CoAl in Pm-3m, on the lattice of RuAl / PBE / density of states within about 0.2 eV of the Fermi level 0.584 states/eV per atom / mean Fermi velocity 2.919 10⁵ m/s / spin polarisation near the Fermi level 50.76 % / shear modulus (Hill average) 50.68 GPa / Young's modulus (Hill average) 125.8 GPa / elastic constant C11 113.7 GPa; vs experiment: unstrained CoAl (B2, Pm-3m): Young's modulus 294 GPa
1T-NbSe₂ / optB88-vdW / density of states within about 0.2 eV of the Fermi level 0.627 states/eV per atom / mean Fermi velocity 4.402 10⁵ m/s